An O atom (bonded to 3 Ga; 2.93 Å from the defect) at an O vacancy holding two H (charge +2; as one H on metal and a hydroxyl; the missing O was bonded to 2 Ga and 1 Zn; nearest metals Ga at 1.8 Å, Zn at 1.9 Å, Ga at 2.4 Å, In at 2.8 Å and Zn at 3.6 Å) in a-InGaZnO₄ obtained at a quenching rate of 270 K ps⁻¹ was studied in r²SCAN (remark: not checked against measurements; a learned potential made the glass; includes a lasting rearrangement of the glass; without the cell's charged background, about 0.2 eV higher per unit of positive charge; with the core hole its sign may differ), where its initial-state ΔBE(O 1s) vs. the O mean in the defect-free film equals 1.02 eV and its initial-state oxygen 1s core-electron binding energy minus that of the same atom without the defect equals -0.18 eV.